Simulation summary

hafnon (hafnium(IV) silicate), yttrium–yttrium complex (Y$_{\mathrm{Hf}}$–Y$_{\mathrm{Hf}}$), ground-state configuration in each charge state
functional: HSEsol
remark: the pair may not be bound; not checked against measurements
relaxation volume (charge -2, Fermi level at the valence band top): 17.9 Å³
relaxation volume (charge -2, Fermi level at the conduction band bottom): 10.7 Å³
slope of the formation energy with tensile biaxial strain in the (001) plane (charge -2, Fermi level at the valence band top): -360 meV/%
slope of the formation energy with tensile strain under uniaxial stress along [100] (charge -2, Fermi level at the valence band top, minimum over orientations): -171 meV/%
slope of the formation energy with tensile strain under uniaxial stress along [100] (charge -2, Fermi level at the valence band top, maximum over orientations): -169 meV/%

alpha-aluminum(III) oxide (space group R$\bar{3}$c), substitutional osmium on the aluminum site (Os$_{\mathrm{Al}}$), charge +3, spin 1, about C1 symmetry, nucleus: O with 1 Os at 1.84 Å and 3 Al at 1.94 to 2.19 Å, 1.84 Å from the atom with the most spin
functional: r2SCAN on HSE06 geometries
remark: in a test radical the isotropic part was over 25% off the all-electron value
isotropic ¹⁷O hyperfine coupling a: -7.59 MHz
axial ¹⁷O hyperfine coupling b (A∥ = a + 2b): -9.93 MHz

interstitial O near the interfaces of the ZrO$_2$/SiO$_2$ stack on Si(001), 4.7 Å into the amorphous ZrO2 from interface 3, the second interface of SiO2 with ZrO2, bonded to 1 Si + 2 Zr at charge -2
functional: HSE06
remark: one site in one model; shallow levels aren't counted; includes a wider rearrangement of the stack; the defect moves or rebonds away from this site
stable charge across the gap of Si: -2 e

amorphous In-Ga-Zn oxide (In:Ga:Zn = 4:1:1), O atom (neighbours Zn at 2.02 Å (which has 4 O), In at 2.16 Å (5 O), In at 2.16 Å (6 O), In at 2.39 Å (7 O)), defect-free, quenched sample 6
functional: LAK ΔSCF on r2SCAN geometries
remark: not checked against measurements; a learned potential made the glass
core-level O 1s binding-energy shift (relative to its element's mean in the defect-free film): -0.27 eV

Mo2C (space group Pbcn), Os migration by the vacancy mechanism, on Mo's site, paired with a vacancy of Mo, axes a < c < b
functional: PBEsol on r2SCAN geometries
remark: the same calculation in r2SCAN missed its lab check
activation energy of diffusion at a fixed vacancy concentration: 2.49 eV

iridium (space group Fm$\bar{3}$m), silicon as a solute on the (111) face, Si substituting for a mid-terrace surface Ir atom on unreconstructed vicinal (332), close-packed B-type steps (triangular microfacet), terrace width 12.5 Å, one Si per 8.1 Å of step
functional: PBEsol
height above the unrelaxed terrace: -0.13 Å
shortest Si-Ir distance: 2.60 Å

amorphous In-Ga-Zn oxide (In:Ga:Zn = 1:2:1), Ga atom (neighbours O at 1.85, 1.92 and 1.92 Å; H at 1.53 Å; nearest metal Ga at 2.94 Å; 1.53 Å from the defect) at interstitial H (charge -1; as H on metal; nearest metals Ga at 1.5 Å, Zn at 2.3 Å, Ga at 3.1 Å, Ga at 3.2 Å and Ga at 3.2 Å)
functional: LAK ΔSCF on r2SCAN geometries
remark: not checked against measurements; a learned potential made the glass; usually not the lowest form at this charge; without the cell's charged background, about 0.2 eV higher per unit of positive charge
core-level Ga 2p binding-energy shift (relative to its element's mean in the defect-free film): 0.32 eV

In-adatom-stabilized clean InN(0001)-(2×2) surface, reaction N2H4(g) → NH2* + NH2* (dissociative adsorption; NH2 goes to the In rest atom and NH2 to the In adatom) at an adatom and the nearest rest atom (bare In and bare In), surface supercell of 1.30 nm²
functional: transition-state theory on r2SCAN+rVV10
remark: this method missed its lab check on barriers; a structure isn't fully relaxed
log10 of the rate constant of crossing the barrier in s⁻¹ (from the adsorbed state, 400 °C): 6.4
log10 of the rate constant of crossing the barrier in s⁻¹ (from the adsorbed state, 550 °C): 7.8
log10 of the rate constant of crossing the barrier in s⁻¹ (from the adsorbed state, 700 °C): 8.8